r2SCAN+rVV10 run on F-covered monoclinic ZrO2(-111), 18.0 F atoms/nm², ligand transfer F* + HI → I* + HF, which hands I to a top Zr atom (originally bonded to 5 F and 3 O), simulation cell with a 1.33 nm² cross-section parallel to the surface (remark: the starting site has a lower form; the surface is metastable, as it has a lower form) finished: I-Zr separation at the saddle point (bond formed in the reaction) = 3.17 Å, H-F separation at the saddle point (bond formed in the reaction) = 0.94 Å, hydrogen-iodine distance in the transition-state geometry, for the bond that breaks = 2.83 Å, fluorine-zirconium distance in the transition-state geometry, for the bond that breaks = 2.32 Å, lower bound on ν‡, the imaginary frequency at the saddle point = 300 cm^-1